With optB88-vdW, we obtain for cubic titanium indium gallium nitride Ti6InGaN2 in Fm-3m, #225 a density of states within about 0.4 eV of the Fermi energy of 1.139 states/eV per atom.